Calculated properties

At the PBEsol+SOC level, MgLa₂FeSe₃S₃ (space group R3, No. 146) shows a density of states within about 0.4 eV of the Fermi level of 0.501 states/eV per atom, a largest spin moment on one atom of 1.456 μB and a largest orbital moment on one atom, in size of 0.084 μB.

According to BEEF-vdW, LaAuZn₂In (space group I4̄m2, No. 119) has a density of states within about 0.4 eV of the Fermi level of 0.658 states/eV per atom.

According to DFT-HSE06, a Se_O center (site 3 of 3) in Ba₂WO₃F₄ (space group Cc, No. 9) (on 1 of 12 sublattice sites) has a calculated widest gap near the Fermi level of 3.489 eV and a calculated gap between filled and empty levels of 3.489 eV.

At the DFT-PBEsol level, YScSi (space group I4/mmm, No. 139) shows a volume of 22 Å³/atom.

According to HSEsol, a neutral Te-on-S antisite in a sheet of Hf3S3Se2Te (36-atom cell) has a calculated widest gap near the Fermi level of 1.052 eV and a calculated gap between filled and empty levels of 1.052 eV.

At the HSE03 level, the (110) facet of Mg₄AgIn₅ (space group P4/mmm, No. 123) (9.1 Å slab) shows a calculated band gap of 0.0 eV.

At the vdW-DF3-opt1 level, the (001) facet of WIr₈ (space group I4/mmm, No. 139) (7.7 Å slab) shows a calculated band gap of 0.0 eV.

At the r2SCAN+rVV10 level, a S_Ga center (3-fold site) in iron trigallide (space group P4₂/mnm, No. 136) (on 1 of 24 sublattice sites) (remark: doubtful) shows a net spin moment of the cell of 1 μB and a largest spin moment on one atom of 0.868 μB.

At the r2SCAN+rVV10 level, a nanosheet of CaO₄Cl₂ shows an electron affinity of 1.6 eV.

According to DFT-PBEsol, a Bi_As center in Cu₃AsTe₄ (space group I4̄2m, No. 121) (on 1 of 4 sublattice sites) has a substitution energy of -0.1 eV.

According to r2SCAN+rVV10, a Mg_Zn center (next to 4 Se) in ordered Hg₀.₂₅Zn₀.₇₅Se₀.₅Te₀.₅ (space group P3m1, No. 156) (on 1 of 12 sublattice sites) has a substitution energy of -1.4 eV.

According to TM, CdInSbS (space group R3m) (remark: doubtful: it includes the strain energy of another functional's geometry) has a formation energy of -0.3 eV/atom.

According to MS-B86bl, the (100) surface of CaPd2InGa (space group P4/nmm) (4.3 Å film) (remark: doubtful) has a work function of 3.7 eV.

According to optB86b-vdW, the (110) facet of ordered In₀.₅Al₀.₅As₀.₅Sb₀.₅ (space group Pmn2₁, No. 31) (7.5 Å slab) (remark: doubtful: it includes the strain energy of another functional's geometry) has a surface energy of 0.6 J/m2.

At the HSE12 level, a Sb_Sn center (next to 1 Ge and 3 Sn) in SnGe₂ (space group Cm, No. 8) (on 1 of 12 sublattice sites) shows a density of states within about 0.4 eV of the Fermi level of 0.165 states/eV per atom.

According to DFT-HSE06, the (010) facet of BaTeI (space group Immm, No. 71) (6.5 Å slab) has a surface energy of 0.1 J/m2.